r2SCAN+rVV10 gives a two-dimensional crystal of monoclinic VSnSe4 (No. 10) (2-layer-thick film) a magnetic moment of 0.2 Bohr magnetons per atom.

PBE0 gives orthorhombic KNaLa2Ti4O12 (No. 44) (remark: doubtful: it includes the strain energy of another functional's geometry) a mixing enthalpy with respect to Amm2 KLaTi2O6 and Amm2 NaLaTi2O6 of 1.076 meV atom⁻¹.

MACE-MPA-0+D3(BJ) (machine-learned potential) predicts that Bi4InSbTe9 (Cm) has a bulk modulus B0 of 37 GPa.

DFT (PBE) predicts that a (010)-oriented film of cadmium orthostannate (Cd2SnO4) (t ≈ 10 Å, outermost Cd atoms replaced with Ge) has an E_vac − E_VBM of 6.1 eV.

DFT (PBEsol) predicts that the (100) surface of TiIrO4 (Cmmm) (6.4 Å film) has a γ_surf of 1.3 J m-2.

PET-MAD-S 1.6 (machine-learned potential) gives the (010) surface of WMoGeSi3 (Amm2) (9.2 Å film) a γ_surf of 2.0 J m-2.

DFT (PBEsol) gives a corundum-type indium sulphide(0001) slab (slab thickness = 11.7 Å) an E_vac − E_VBM of 6.8 eV.

rVV10 gives the (1 1 0) face of rutile (titania) (slab thickness = 9.7 Å) an EA of 6.1 eV. Experiment gives TiO2 (rutile, P42/mnm) an electron affinity of 3.9 eV (approximate).